Calculated properties

| Compound | Case | Method | Remark | Result |
|---|---|---|---|---|
| pristine Cu2O(111) | O atom (bonded to C, and to Cu of the surface; accepting an H bond from O) of intact adsorbed acetylacetone (enol), coverage 0.81 per nm² | PBEsol ΔSCF on r2SCAN+rVV10 geometries | its lab check passed, but had no case like this; another termination may be more stable; the surface is metastable, as it has a lower form; includes a rearrangement of the slab; less sure, as electrons probably drifted into a level that the hole pulls down | O 1s BE (vs. E_vac of the adsorbate-free surface, one-point calibration to experiment) 537.57 eV; ΔEB(O 1s) relative to the substrate line 1.57 eV |
| Al2O3(0001) (α phase, clean surface) | surface O atom (bonded to 5 Al; 2.2 Å below the adsorbate-free surface's top heavy atom) beside the adsorbed product of the step CCTBA → CO* + C11H10Co2O5* (CCTBA dissociates at its Co-C bond), coverage 0.73 per nm² | HSE06 ΔSCF on r2SCAN+rVV10 geometries | its lab check passed, but had no case like this; the product may have lower forms | O 1s BE (vs. E_vac of the adsorbate-free surface, one-point calibration to experiment) 535.55 eV; ΔEB(O 1s) relative to the substrate line 0.31 eV |
| a-InGaZnO4 with OH coverage of 6.9 nm⁻² | surface O atom (bonded to In and Zn, and to B of the adsorbate; 0.5 Å below the adsorbate-free surface's top heavy atom) beside the adsorbed product of the step O-H* + O-BCl2* → (O)2BCl* + HCl (earlier: BCl3 binds at O-H and loses Cl as HCl), coverage 0.86 per nm² | PBEsol ΔSCF on r2SCAN+rVV10 geometries | its lab check passed, but had no case like this; one small patch, and a learned potential made the glass; the surface is metastable, as it has a lower form; the product may have lower forms | O 1s BE (vs. E_vac of the adsorbate-free surface, one-point calibration to experiment) 535.66 eV; ΔEB(O 1s) relative to the substrate line 1.02 eV |
| F-covered anatase TiO2(101) surface with 5.2 nm⁻² terminal and 5.2 nm⁻² bridging F | O atom (bonded to H and C, and to Ti of the surface; donating an H bond to F) of intact adsorbed EtOH, coverage 0.86 per nm² | HSE06 ΔSCF on r2SCAN+rVV10 geometries | its lab check passed, but had no case like this | O 1s BE (vs. E_vac of the adsorbate-free surface, one-point calibration to experiment) 539.73 eV; ΔEB(O 1s) relative to the substrate line 2.19 eV |
| α-cristobalite SiO2(101) surface with 4.9 single silanol groups per nm² | O atom (in Cl2H2O2V; bonded to H and V; accepting an H bond from O; one of 2 alike) of the adsorbed product of the step O-VOCl2* + H2O → O-VCl2(OH)2* (earlier: VOCl3 binds at O-H and loses Cl as HCl), coverage 0.61 per nm² | r2SCAN ΔSCF on r2SCAN+rVV10 geometries | its lab check passed, but had no case like this; the product may have lower forms | O 1s BE (vs. E_vac of the adsorbate-free surface, one-point calibration to experiment) 537.47 eV; ΔEB(O 1s) relative to the substrate line -0.51 eV; ΔBE_initial(O 1s) vs. substrate peak 0.41 eV; final-state component of the O 1s CLS (referenced to the substrate line) -0.92 eV |
| (111) facet of MgO, hydroxylated to 13.1 bridging OH per nm² | surface O atom (bonded to H and 3 Mg, and to Ti of the adsorbate; 0.2 Å above the adsorbate-free surface's top heavy atom; one of 2 alike) beside the adsorbed product of the step O-H* + TiCl4 → O-TiCl3* + HCl, coverage 1.09 per nm² | r2SCAN ΔSCF on r2SCAN+rVV10 geometries | its lab check passed, but had no case like this; the product may have lower forms | O 1s BE (vs. E_vac of the adsorbate-free surface, one-point calibration to experiment) 534.45 eV; ΔEB(O 1s) relative to the substrate line 2.22 eV; ΔBE_initial(O 1s) vs. substrate peak 1.95 eV; final-state component of the O 1s CLS (referenced to the substrate line) 0.27 eV |
| bixbyite (Ia-3) In2O3 with a hydroxylated (111) face carrying bridging OH at an areal density of 3.4 nm⁻² | surface O atom (bonded to 2 In, and to Hf of the adsorbate; 0.8 Å below the adsorbate-free surface's top heavy atom) beside reacted HfCl4 (split into Cl3Hf (on In and O) and Cl (on In)), coverage 0.56 per nm² | PBEsol ΔSCF on r2SCAN+rVV10 geometries | its lab check passed, but had no case like this; other products may be lower | O 1s BE (vs. E_vac of the adsorbate-free surface, one-point calibration to experiment) 534.49 eV; ΔEB(O 1s) relative to the substrate line 0.43 eV |
| 4H-SiC(000-1) surface with each topmost C atom capped by one H atom | O atom (in HO2; bonded to H and O) of reacted O2 (turned into HO2 (with H from the slab, on C)), coverage 1.02 per nm² | r2SCAN ΔSCF on r2SCAN+rVV10 geometries | other products may be lower; less sure, as electrons probably drifted into a level that the hole pulls down | O 1s BE (vs. E_vac of the adsorbate-free surface, one-point calibration to experiment) 536.02 eV |
| metal-insulator-metal stack of monoclinic (010) ZrO2 with (001) TiN electrodes and an additional oxygen dose of 5.5 × 10¹⁴ atoms/cm² | O atom (bonded to 3 Zr at 2.09 to 2.11 Å; 2.8 Å from the defect's centre; 4.7 Å into the monoclinic ZrO2(010) from the electrode's outer plane) at interstitial O (4.3 Å into the monoclinic ZrO2(010) from the electrode's outer plane) in a stack | PBEsol ΔSCF on r2SCAN geometries | atoms' shifts narrowly missed their lab check; one small model of the interface; includes a wider rearrangement of the stack; the oxide's binding energies are probably too high | O 1s BE (vs. EF, calibrated to one measured line) 530.33 eV |
| hydroxylated monoclinic HfO2(-111), with 2.3 terminal OH and 2.3 bridging OH per nm² | surface O atom (bonded to Hf, and to Zr of the adsorbate; accepting an H bond from O; level with the adsorbate-free surface's top heavy atom) beside the adsorbed product of the step O-H* + ZrCp(NMe2)3 → O-Zr(C5H5)(NMe2)2* + HNMe2, coverage 0.76 per nm² | r2SCAN ΔSCF on r2SCAN+rVV10 geometries | its lab check passed, but had no case like this; the product may have lower forms | O 1s BE (vs. E_vac of the adsorbate-free surface, one-point calibration to experiment) 534.72 eV; ΔEB(O 1s) relative to the substrate line -0.49 eV; ΔBE_initial(O 1s) vs. substrate peak -0.39 eV; final-state component of the O 1s CLS (referenced to the substrate line) -0.10 eV |
| Pt(111), with a quarter layer of O in fcc hollows (2×2) | O atom (in C2H3O; bonded to C, and to Pt of the surface) of reacted acetic acid (split into C2H3O (on O and Pt) and OH (on Pt)), coverage 0.94 per nm² | RPBE ΔSCF on r2SCAN+rVV10 geometries | other products may be lower | O 1s core-level binding energy relative to EF (calibrated against one experimental peak) 530.86 eV |
| hydroxylated monoclinic ZrO2(-111), with 2.3 terminal OH, 2.3 bridging OH and 2.3 H2O per nm² | surface O atom (bonded to H and Zr, and to Zn of the adsorbate; level with the adsorbate-free surface's top heavy atom) beside the adsorbed product of the step O-H* + ZnEt2 → O-ZnEt* + C2H6, coverage 0.75 per nm² | HSE06 ΔSCF on r2SCAN+rVV10 geometries | its lab check passed, but had no case like this; the product may have lower forms | O 1s BE (vs. E_vac of the adsorbate-free surface, one-point calibration to experiment) 535.88 eV; ΔEB(O 1s) relative to the substrate line 1.38 eV |
| pristine (10-10)-oriented slab of wurtzite-phase ZnO | surface O atom (bonded to 3 Zn, and to Hf of the adsorbate; 0.2 Å below the adsorbate-free surface's top heavy atom; one of 2 alike) beside intact adsorbed HfCl4, coverage 0.75 per nm² | PBEsol ΔSCF on r2SCAN+rVV10 geometries | its lab check passed, but had no case like this | O 1s BE (vs. E_vac of the adsorbate-free surface, one-point calibration to experiment) 535.94 eV; ΔEB(O 1s) relative to the substrate line 0.32 eV |
| AlN(10-10) with coadsorbed OH and H, one on each first-layer Al and N atom, respectively | surface O atom (bonded to W of the adsorbate; accepting an H bond from O; 1.6 Å above the adsorbate-free surface's top heavy atom) beside reacted WF6 (turned into F6OW (with O from the slab, on Al)), coverage 1.08 per nm² | HSE06 ΔSCF on r2SCAN+rVV10 geometries | its lab check passed, but had no case like this; the surface is metastable, as it has a lower form; other products may be lower | O 1s BE (vs. E_vac of the adsorbate-free surface, one-point calibration to experiment) 536.80 eV |
| bare Rh(111) surface | O atom (in CO; bonded to C; O-C 1.15 Å) of reacted Cr(CO)6 (split into C4CrO4 (on Rh) and 2 × CO (on Rh)), coverage 1.01 per nm² | PBEsol ΔSCF on r2SCAN+rVV10 geometries | its lab check passed, but had no case like this; other products may be lower | O 1s core-level binding energy relative to EF (calibrated against one experimental peak) 532.03 eV |
| pristine GaAs(110) | O atom (bonded to C and Si, and to Ga of the surface; one of 2 alike) of intact adsorbed Si(OEt)4, coverage 0.74 per nm² | r2SCAN ΔSCF on r2SCAN+rVV10 geometries | its lab check passed, but had no case like this | O 1s BE (vs. E_vac of the adsorbate-free surface, one-point calibration to experiment) 538.06 eV |
| Ge(100)-(2×1) with one OH and one H coadsorbed on each dimer in a non-alternating arrangement along the row | O atom (in HO4Ru; bonded to H and Ru; accepting an H bond from O) of reacted RuO4 (turned into HO4Ru (with H from the slab, on Ge)), coverage 0.78 per nm² | PBEsol ΔSCF on r2SCAN+rVV10 geometries | its lab check passed, but had no case like this; other products may be lower | O 1s BE (vs. E_vac of the adsorbate-free surface, one-point calibration to experiment) 535.99 eV |
| monoclinic HfO2(010) sandwiched between W(110) electrodes | O atom (bonded to 4 Hf at 2.12 to 2.29 Å; 4.0 Å from the defect's centre; 4.1 Å into the monoclinic HfO2(010) from the electrode's outer plane) at N on O's site (1.5 Å outside the electrode's outer plane) in a stack | LAK ΔSCF on r2SCAN geometries | atoms' shifts narrowly missed their lab check; one small model of the interface; atoms move off their sites; the oxide's binding energies are probably too high | O 1s BE (vs. EF, calibrated to one measured line) 531.34 eV |
| hydroxylated β-Ga2O3(010), with 5.8 terminal OH and 5.8 bridging OH per nm² | surface O atom (bonded to 2 Ga, and to Al of the adsorbate; 1.8 Å below the adsorbate-free surface's top heavy atom) beside the adsorbed product of the step O-H* + AlMe3 → O-AlMe2* + CH4, coverage 0.73 per nm² | PBEsol ΔSCF on r2SCAN+rVV10 geometries | its lab check passed, but had no case like this; the product may have lower forms | O 1s BE (vs. E_vac of the adsorbate-free surface, one-point calibration to experiment) 535.43 eV; ΔEB(O 1s) relative to the substrate line -0.34 eV |
| Si0.5Ge0.5(100), with OH on each dimer's Si and H on its Ge, on alternate sides of the row | surface O atom (bonded to Si, and to Ti of the adsorbate; level with the adsorbate-free surface's top heavy atom) beside the adsorbed product of the step O-H* + Ti(NMe2)4 → O-Ti(NMe2)3* + HNMe2, coverage 0.82 per nm² | HSE06 ΔSCF on r2SCAN+rVV10 geometries | its lab check passed, but had no case like this; one random arrangement of the alloy; the product may have lower forms | O 1s BE (vs. E_vac of the adsorbate-free surface, one-point calibration to experiment) 534.71 eV |
| bare W(110) | O atom (in C3NiO3; bonded to C, and to W of the surface; one of 2 alike) of the adsorbed product of the step Ni(CO)4 → Ni(CO)3* + CO*, coverage 0.88 per nm² | RPBE ΔSCF on r2SCAN+rVV10 geometries | its lab check passed, but had no case like this; the product may have lower forms | O 1s core-level binding energy relative to EF (calibrated against one experimental peak) 530.75 eV |
| bare Cu(111) surface | O atom (bonded to C and Ti, and to Cu of the surface; one of 2 alike) of intact adsorbed Ti(OMe)4, coverage 1.14 per nm² | r2SCAN ΔSCF on r2SCAN+rVV10 geometries | its lab check passed, but had no case like this | O 1s core-level binding energy relative to EF (calibrated against one experimental peak) 531.63 eV |
| hexagonal La2O3(0001) hydroxylated to 10.0 OH groups/nm² | surface O atom (bonded to 2 H and 2 La; donating an H bond to O; 0.2 Å above the adsorbate-free surface's top heavy atom) beside reacted B2H6 (rearranged), coverage 0.83 per nm² | PBEsol ΔSCF on r2SCAN+rVV10 geometries | its lab check passed, but had no case like this; one of several forms of this termination; the surface is metastable, as it has a lower form; other products may be lower; a little less sure, as it converged slowly | O 1s BE (vs. E_vac of the adsorbate-free surface, one-point calibration to experiment) 536.28 eV |
| Br-terminated Si(100)-(2×1) (one Br per dimer atom) | O atom (in Cl2MoO2; bonded to Mo) of reacted MoO2Cl2 (turned into BrCl2MoO2 (with Br from the slab, on Si)), coverage 0.85 per nm² | r2SCAN ΔSCF on r2SCAN+rVV10 geometries | its lab check passed, but had no case like this; other products may be lower; less sure, as electrons probably drifted into a level that the hole pulls down | O 1s BE (vs. E_vac of the adsorbate-free surface, one-point calibration to experiment) 536.51 eV |